{"compound": "Fe4Co5", "space_group": "I4/mmm", "system": "(110) surface", "method": "RPBE", "remark": "on (110), next to Co and Fe", "E_ads(dissociated H2O, adjacent fragments, RPBE) [eV]": -0.76}
{"compound": "L10 NiPt", "system": "(101) surface plane", "method": "RPBE", "remark": "on (101), next to Ni and Pt", "E_ads(dissociated H2O, adjacent fragments, RPBE) [eV]": 0.30}